At the r²SCAN+rVV10 level, Ba₂MoO₄ (I4/mmm) shows an E_f of -2.78 eV atom⁻¹. According to r2SCAN, indium(II) oxide (I4/mmm) has an E_f of -1.55 eV atom⁻¹. At the r2SCAN level, KAl₂SbO₆ (Cmcm) shows an E_f of -2.49 eV atom⁻¹. At the r²SCAN+rVV10 level, Ni₂SiTe₄ (R3̄m) shows an E_f of -0.21 eV atom⁻¹. At the r²SCAN+rVV10 level, Cu₄OI₂ (C2) shows an E_f of -0.29 eV atom⁻¹. According to r2SCAN, ZrNbWN5 (Pnma) has an E_f of -1.07 eV atom⁻¹. According to r²SCAN+rVV10, Be(NO₃)₂ (I4̄2d) has an E_f of -0.83 eV atom⁻¹. According to r²SCAN+rVV10, CaLaN (P4/nmm) has an E_f of -1.00 eV atom⁻¹. At the r2SCAN level, AgNbO₄ (P1) shows an E_f of -1.66 eV atom⁻¹. According to r2SCAN, Sr₈Ru₄WTeO₂₄ (P1̄) has an E_f of -2.24 eV atom⁻¹. At the r²SCAN+rVV10 level, GeV2S7 (P1) shows an E_f of -0.60 eV atom⁻¹. At the r2SCAN level, MgVMo₃N₆ (P6₃22) shows an E_f of -0.87 eV atom⁻¹.